When 2H-tin disulfide ((0001) biaxial strain, ε = +0.8%) is calculated with PBE+D3(BJ), the out-of-plane strain ε⊥ for the (0001) orientation is -0.756 %.

When Li6CS [P-6m2] (-1.5% biaxial strain in the (0001) plane) is calculated with PBE, the out-of-plane strain ε⊥ for the (0001) orientation is 0.215 %.

We ran LDA on Ti3Zr2Hf2N7 [#160] ((0001) biaxial strain, ε = +0.75%) and found that its out-of-plane strain ε⊥ for the (0001) orientation is -0.627 %.

We ran r2SCAN on CsHgAs3O6 [R3] (+2% biaxial strain in the (0001) plane) and found that its out-of-plane strain ε⊥ for the (0001) orientation is -0.724 %.

We ran PBE on In4PAsSb2 [#160] ((0001) biaxial strain, ε = -0.5%) and found that its out-of-plane strain ε⊥ for the (0001) orientation is 0.283 %.

We ran PBEsol on Al5AsSb4 [#160] ((0001) biaxial strain, ε = -1%) and found that its out-of-plane strain ε⊥ for the (0001) orientation is 0.576 %.

We ran PBE on FeRuBi2O6 [#146] ((0001) biaxial strain, ε = -4.5%) and found that its out-of-plane strain ε⊥ for the (0001) orientation is 7.286 %.

When Cr3C2N [P-62m] (-1.6% biaxial strain in the (0001) plane) is calculated with PBE (remark: doubtful), the out-of-plane strain ε⊥ for the (0001) orientation is 0.660 %.

We ran PBE on MoWN2 [#164] ((0001) biaxial strain, ε = +0.8%) and found that its out-of-plane strain ε⊥ for the (0001) orientation is -0.512 %.

When TaWS2Se2 [P3m1] (-3% biaxial strain in the (0001) plane) is calculated with PBE+D3(BJ), the out-of-plane strain ε⊥ for the (0001) orientation is 0.890 %.

We ran PBEsol on Ni3Co2Si10 [#166] ((0001) biaxial strain, ε = +1.6%) and found that its out-of-plane strain ε⊥ for the (0001) orientation is -1.032 %.

When Ni4GeSi3 [#146] ((0001) biaxial strain, ε = +1%) is calculated with PBEsol, the out-of-plane strain ε⊥ for the (0001) orientation is -1.077 %.